Calculated properties

PBE run on CoBe (Pm-3m) finished: net magnetization = 0.18 μ_B/atom
HSE06 run on Y₃CNF₂ (No. 160) finished: net magnetization = 0.00 μ_B/atom
r2SCAN run on SmRh₆As₄ (samarium rhodium arsenide) (No. 187) (remark: 4f moments left out) finished: net magnetization = 0.00 μ_B/atom
r2SCAN+rVV10 run on HfPdPb (Amm2) finished: net magnetization = 0.00 μ_B/atom
r2SCAN+D4 run on Li2P2S6 (C2/m) finished: net magnetization = 0.00 μ_B/atom
r2SCAN run on SmNiGe (samarium nickel germanide) (No. 62) (remark: 4f moments left out) finished: net magnetization = 0.00 μ_B/atom
r2SCAN+rVV10 run on ZrF (zirconium fluoride) (No. 166) finished: net magnetization = 0.00 μ_B/atom
r2SCAN run on Th2Ir2In (P4/mbm) finished: net magnetization = 0.00 μ_B/atom
r2SCAN run on Nb₅Ge₂B (No. 140) finished: net magnetization = 0.00 μ_B/atom
PBE run on SrIr₂Si₂ (strontium iridium silicide) (No. 139) finished: net magnetization = 0.00 μ_B/atom
r2SCAN+rVV10 run on Ba₂Pb₂Ti₃O₁₀ (barium lead titanium oxide) (No. 42) finished: net magnetization = 0.00 μ_B/atom
r2SCAN+rVV10 run on CuAlSeS (I212121) finished: net magnetization = 0.00 μ_B/atom
r2SCAN run on intermetallic PtBe (No. 221) finished: net magnetization = 0.00 μ_B/atom
PBEsol run on Er2NiSb2 (R3m) (remark: 4f moments left out) finished: net magnetization = 0.00 μ_B/atom
r2SCAN run on AuBe5-type Cu₅Gd (remark: the magnetic order is undecided) finished: net magnetization = 0.00 μ_B/atom
HSE06+D3 run on HgAl₂Te₄ (mercury aluminum telluride) (No. 121) finished: net magnetization = 0.00 μ_B/atom